Task: estimate the DFT-r2SCAN result for orthorhombic Ti3CoIr2 in No. 65.
Answer: states at the Fermi level per eV per atom of its element (Ti 3d) 0.56, states at the Fermi level per eV per atom of its element (Co 3d) 0.12 and states at the Fermi level per eV per atom of its element (Ir 5d) 0.24

Task: estimate the DFT-r2SCAN result for orthorhombic Cs4Zn3F10 in No. 64.
Answer: shear modulus 16.1 GPa, Young's modulus 42.5 GPa, Poisson ratio 0.32, density 4.91 g/cm³, hydrostatic bulk modulus 38.5 GPa and universal anisotropy index 0.05

Q: What does r2SCAN+U give for RbCr(C2O4)2·2H2O in C2/m?
A: The electron density of states mass is 6.6 m_e, the effective density of conduction states at 300 K is 4.3e+20 per cm³, the distance to the next conduction band of its spin is 0.03 eV, the distance to the conduction bottom of the other spin is 0.05 eV, the hole mass is 6.5 m_e and the hole density of states mass is 6.6 m_e.

Q: What does DFT-HSE06 give for Sr3Ru2O7 in I4/mmm?
A: The calculated gap of one spin is 1.46 eV.